Sc3Sb2Se [Immm], -3.6% uniaxial strain along [100], other dimensions held | DFT-PBEsol | lowest Γ-point phonon frequency excluding acoustic modes (imaginary reported as negative): 53.49 cm⁻¹
ordered Na0.5Li0.5SnBr3 [R3] | DFT-PBEsol | θ_D from the mean sound velocity: 119.8 K
ordered Ga0.5Al0.5Sb [R3m], under biaxial strain of +2.4% in the (0001) plane, other dimensions fixed | WC | E_strain: 12.04 meV/atom | average of the two in-plane principal stresses (tension taken as positive): 2.787 GPa
intermetallic SrPtZn [P4/nmm] | DFT-HSE06 (remark: doubtful: it includes the strain energy of another functional's geometry) | E_f: -0.7 eV atom⁻¹
InGa2AsSb2 [Cm] | PET-MAD-S 1.6 (machine-learned potential) | G_H: 28.64 GPa | Hill-averaged Young's modulus: 72.09 GPa | Hill-averaged Poisson ratio: 0.259 | Vickers hardness predicted by an empirical model: 4.324 GPa | polycrystalline longitudinal sound velocity: 3.984 km s⁻¹ | speed of sound (shear waves, polycrystal): 2.273 km s⁻¹
intermetallic ScZrBi [I4/mmm] | r2SCAN+SOC | E_f: -0.6 eV atom⁻¹
Ba2LaRuO6 [P-1], at 8 GPa | DFT-r2SCAN (remark: not the ground state) | calculated bandgap energy: 0.9 eV
intermetallic Fe6CoNi2Pd3 [C2/m] | DFT-PBEsol | mean separation ⟨d⟩ between nickel and its 12 closest neighbors: 2.573 Å | mean separation ⟨d⟩ between cobalt and its 12 closest neighbors: 2.575 Å